Computed values

Calculations on a surface Mo atom (bonded to 10 Mo, and to 5 C of the adsorbate; 0.3 Å above the adsorbate-free surface's top heavy atom) beside the adsorbed product of the step C5H5* → C5H4* + H* (earlier: Cp is adsorbed alone) on clean Mo(110) (adsorbate coverage of 0.89 per nm²) with r²SCAN+rVV10 (remark: the product may have lower forms) yield a minimum bond distance r$_{min}$(Mo–Mo) of 2.77 Å, a largest bonded Mo–Mo distance of 3.30 Å, a closest Mo–C contact distance to the adsorbate of 2.28 Å and a d$_{max}$(Mo–C) to the adsorbate of 2.34 Å.